DFT results

compound & space group & case & functional & result \\
\hline
CNNb2 & No. 59 & +2% [001] uniaxial strain, lateral dimensions fixed & DFT (PBEsol) & mean nearest-neighbour distance 2.192 Å; distance from niobium to the closest atom in its first coordination shell 2.189 Å; longest Nb bond length in the first coordination shell 2.289 Å \\
O6Pb2SnZr & No. 123 & 16 GPa & PET-OMAD-S (machine-learned potential) & atomic volume 12.7 A^3/atom \\